ωB97X-D3(BJ) predicts that the protonolysis reaction YCl3 + (CH3)2NNH2 → Y(CH3N(CH3)NH)Cl2 + HCl in the gas phase has a Y-N distance (new bond in the first product) of 2.12 Å, a Y-N Mayer bond order (new bond in the first product) of 1.16, a Hirshfeld charge on the Y in the first product of 0.77 e, a H-Cl distance (new bond in the second product) of 1.28 Å and a H-Cl Mayer bond order (new bond in the second product) of 0.99.